Computed values

compound & system & method & remark & result \\
\hline
the reaction CH4* → CH3* + H* on Ru(0001) & - & harmonic transition-state theory on rev-vdW-DF2 & this method missed its lab check on barriers & log10(kf/s⁻¹) at 200 °C 5.7; log10(kf/s⁻¹) at 300 °C 6.7; log10(kf/s⁻¹) at 400 °C 7.3; log10 of the reverse rate constant in s⁻¹ at 300 °C, per site at unit coverages 4.1; log10 γ at 300 °C, γ = reaction probability per gas-surface collision -4.7 \\
intermediate in the gas-phase formation of MoH(O)2Br and Al(CH3)2Br from MoO2Br2 and AlH(CH3)2 via ligand exchange & in the singlet state, with the new bonds and those yet to be cleaved & ωB97M-V//ωB97X-D3(BJ) & not checked against measurements & enthalpy change from the free reactants at 298 K -98.7 kJ mol⁻¹ \\